r²SCAN gives USbAs in P4/nmm a resistivity times mean free path along worst axis of 268 ×10⁻¹⁶ Ω m².
r²SCAN predicts that CaFe4Sn6 in Fmm2 has a resistivity times mean free path along worst axis of 80.0 ×10⁻¹⁶ Ω m².
r²SCAN predicts that W₁₃Mn₃ in Amm2, orthorhombic has a resistivity times mean free path along worst axis of 19.0 ×10⁻¹⁶ Ω m² and a spin polarisation of current of -55 %.
r²SCAN gives LaYMg6 in P-6m2 a resistivity times mean free path along worst axis of 23.4 ×10⁻¹⁶ Ω m².
r²SCAN gives YZr₂Ru₃ in P4/mmm, tetragonal a resistivity times mean free path along worst axis of 15.3 ×10⁻¹⁶ Ω m².
r²SCAN predicts that CaCoGa₅ in P4/mmm, tetragonal has a resistivity times mean free path along worst axis of 20.9 ×10⁻¹⁶ Ω m².
r²SCAN predicts that ScCo4Ga3 in P4/mmm has a resistivity times mean free path along worst axis of 39.9 ×10⁻¹⁶ Ω m².
r²SCAN gives CoZn in P4/mmm, tetragonal a resistivity times mean free path along worst axis of 21.8 ×10⁻¹⁶ Ω m².
r²SCAN gives Hf₄C₂SbTe in P-6m2, hexagonal a resistivity times mean free path along worst axis of 50.0 ×10⁻¹⁶ Ω m².
r²SCAN predicts that TiRhIr₄ in Cmmm, orthorhombic has a resistivity times mean free path along worst axis of 12.3 ×10⁻¹⁶ Ω m².
r²SCAN predicts that Mg₂Pt₉Sb in P4/mmm, tetragonal has a resistivity times mean free path along worst axis of 24.2 ×10⁻¹⁶ Ω m².
r²SCAN predicts that NdCo₉Si₄ in I4/mcm, tetragonal has a resistivity times mean free path along worst axis of 30.2 ×10⁻¹⁶ Ω m² and a spin polarisation of current of 96 %.
r²SCAN predicts that Y₃ZrPd₁₂ in P4/mmm, tetragonal has a resistivity times mean free path along worst axis of 26.4 ×10⁻¹⁶ Ω m².
r²SCAN predicts that ScMg₄Zn₅ in P4/mmm, tetragonal has a resistivity times mean free path along worst axis of 12.9 ×10⁻¹⁶ Ω m² and a spin polarisation of current of -8 %.
r²SCAN predicts that LaCuGe in P63/mmc has a resistivity times mean free path along worst axis of 151 ×10⁻¹⁶ Ω m².
r²SCAN predicts that Mg₄ZrZn₅ in P4/mmm, tetragonal has a resistivity times mean free path along worst axis of 21.1 ×10⁻¹⁶ Ω m².